DFT results

When CsRbV2N4 (space group F-43m, cubic) (biaxial ε∥ = -3.6%, (001) plane) is calculated with LAK, the calculated Eg is 0.89 eV.

When LaFeCN (space group P4/nmm) (at 20 GPa) is calculated with BLYP, the N(E) within ~0.2 eV of EF is 0.366 states/eV per atom.

When Lu2SiSe (space group R-3m, rhombohedral) is calculated with GGA-PBEsol, the Debye temperature from elastic wave velocities is 271.1 K.

We ran r²SCAN on NbGaF3 (space group Pm-3m) and found that its N(E) within ~0.2 eV of EF is 1.262 states/eV per atom.

When Ti3RuCoCu (space group I4/mmm, tetragonal) (biaxial ε∥ = +1.5%, (001) plane) is calculated with PET-OMat-S (machine-learned potential), the mean atomic volume is 14.3 Å³/atom.

We ran r2SCAN+D3(BJ) on NiAgBr6 (space group C2/m, monoclinic) and found that its ⟨d⟩ from the Ni site to its 6 NNs is 2.414 angstrom.

When Ag2CdGeSSe3 (space group Cm, monoclinic) is calculated with LMBJ, the effective mass of electrons is 0.19 m₀.

We ran GGA-PBEsol on Hf6PtSn (space group P-3) (+3% biaxial strain in the (0001) plane) and found that its N(E) within ~0.4 eV of EF is 0.851 states/eV per atom, its strain energy per atom is 23.23 meV atom⁻¹ and its average in-plane stress (tensile positive) is 6.044 GPa.

When Hf3TiC2Se2 (space group P-3m1, trigonal) is calculated with SevenNet-l3i5 (machine-learned potential), the mean atomic volume is 15.5 Å³/atom.

When Ca4N2HCl (space group R-3m, rhombohedral) (lattice fixed to that of Sr4N2HCl) is calculated with GW (G0W0 from r2SCAN), the calculated Eg is 3.29 eV.

We ran HSE on Mn2FeGa (space group F-43m, cubic) (remark: doubtful) and found that its N(E) within ~0.2 eV of EF is 0.352 states/eV per atom, its DOS spin polarization near EF is 58.24 % and its largest on-site spin moment is 3.772 μB.

When Ga2PN (space group Amm2) is calculated with mTASK, the median ħω of optical transitions is 5.840 eV.

We ran vdW-DF-C09 on CdGeN2 (space group I-42d, tetragonal) and found that its mean atomic volume is 13.3 Å³/atom.

We ran HSE12s on Al5GaP5As (space group Pmm2, orthorhombic) (+4.5% [001]/[010] shear strain) and found that its calculated Eg is 1.86 eV.

We ran r2SCAN+SOC on Sr2PtHg (space group R3m, rhombohedral) (remark: doubtful: it includes the strain energy of another functional's geometry) and found that its formation energy from the elements is -0.60 eV atom⁻¹.

When Ti2TaSi3 (space group Cmmm) is calculated with r²SCAN, the ρ is 6.698 g/cc, the mean nearest-neighbour distance is 2.583 angstrom, the unit cell dimension a is 4.443 angstrom, the unit cell dimension b is 10.73 angstrom, the lattice parameter c is 3.753 angstrom and the ⟨d⟩ from the Si site to its 12 NNs is 2.784 angstrom.